Calculations on NbO$_2$I in No. 62 with r²SCAN+D4 yield a mass density of 5.34 g/cm3 and a ΔE vs. competing phases of -18 meV/atom.

With DFT-r2SCAN, we obtain for L10 PdCo a mass density of 10.46 g/cm3, a ΔE vs. competing phases of 78 meV/atom, a cohesive energy E$_c$ of 4.35 eV atom⁻¹ and an electronic density of states at the Fermi level N(E$_F$) of 0.71 per eV per atom.

With r²SCAN+U, we obtain for NiPdF$_4$ (nickel palladium fluoride) in No. 14 a mass density of 5.88 g/cm3 and a ΔE vs. competing phases of 28 meV/atom.

With r²SCAN+rVV10, we obtain for Ag2MnSnTe4 in I-42m a mass density of 5.77 g/cm3, a ΔE vs. competing phases of 44 meV/atom and a cohesive energy E$_c$ of 3.13 eV atom⁻¹.

With r²SCAN+rVV10, we obtain for NbO$_4$SeF in No. 14 a mass density of 4.19 g/cm3, a ΔE vs. competing phases of 0 meV/atom and a cohesive energy E$_c$ of 5.21 eV atom⁻¹.

With DFT-r2SCAN, we obtain for zinc-blende AlP in F-43m a mass density of 2.34 g/cm3, a ΔE vs. competing phases of -587 meV/atom and a cohesive energy E$_c$ of 4.23 eV atom⁻¹. Measurements on it find a density of 2.4 g/cm³ (cubic, 300 K) and a cohesive energy of 4.26 eV per atom.

With DFT-r2SCAN, we obtain for Ge$_2$WN$_4$ in No. 194 a mass density of 7.97 g/cm3 and a cohesive energy E$_c$ of 5.34 eV atom⁻¹.

Calculations on ScSn2Bi3 in P-3m1 with r²SCAN+rVV10 yield a mass density of 8.40 g/cm3, a cohesive energy E$_c$ of 3.23 eV atom⁻¹ and an electronic density of states at the Fermi level N(E$_F$) of 0.744 per eV per atom.

Calculations on CaMgCoSnS4 in I-4m2 with DFT-r2SCAN yield a mass density of 3.91 g/cm3, a ΔE vs. competing phases of 169 meV/atom, a cohesive energy E$_c$ of 4.06 eV atom⁻¹ and an electronic density of states at the Fermi level N(E$_F$) of 0.16 per eV per atom.

Calculations on intermetallic SrNiAg in No. 63 with DFT-r2SCAN yield a mass density of 6.14 g/cm3, a ΔE vs. competing phases of 210 meV/atom, a cohesive energy E$_c$ of 3.09 eV atom⁻¹ and an electronic density of states at the Fermi level N(E$_F$) of 0.52 per eV per atom.

Calculations on Ti$_2$ReB$_3$ (titanium rhenium boride) in No. 62 with DFT-r2SCAN yield a mass density of 8.66 g/cm3, a ΔE vs. competing phases of 74 meV/atom, a cohesive energy E$_c$ of 6.78 eV atom⁻¹ and an electronic density of states at the Fermi level N(E$_F$) of 0.25 per eV per atom.

With r²SCAN+rVV10, we obtain for Ti$_2$SiO$_6$ in No. 2 a mass density of 3.59 g/cm3, a ΔE vs. competing phases of 39 meV/atom and a cohesive energy E$_c$ of 6.76 eV atom⁻¹.